Computed values

Task: estimate the HSE12 result for an Au-on-Pd substitution (site 2 of 2) in TiPd3 in I4/mmm, No. 139 (1 of 24 replaced).
Answer: electronic density of states near the Fermi level (within about 0.4 eV) 0.275 states/eV per atom

Q: What does HSE06 give for C substituting for B in Sc3TlB in R-3m (1 in 7)?
A: The electronic density of states near the Fermi level (within about 0.4 eV) is 0.580 states/eV per atom.

Task: estimate the PBEsol result for a Fe-on-Mn substitution in Ti2MnIr2CoAl2 in P-4m2, No. 115 (1 of 4 replaced).
Answer: electronic density of states near the Fermi level (within about 0.4 eV) 0.384 states/eV per atom, degree of spin polarisation around E_F 24.34 %, net spin magnetization integrated over the cell 1.114 μB and maximum site-projected spin moment 0.471 μB

Task: estimate the r2SCAN result for a Ga-on-Al substitution in Hf2Ir2CoNiAl2 in P-4m2, No. 115 (Ga doping level: 25%).
Answer: electronic density of states near the Fermi level (within about 0.4 eV) 0.419 states/eV per atom, degree of spin polarisation around E_F 30.69 %, net spin magnetization integrated over the cell 2.303 μB and maximum site-projected spin moment 1.433 μB